When a neutral nitrogen interstitial in fluorite-type Al2Cu (24-atom cell, Al-rich growth conditions) is calculated with DFT (PBEsol) (remark: doubtful), the formation energy is 0.9 eV.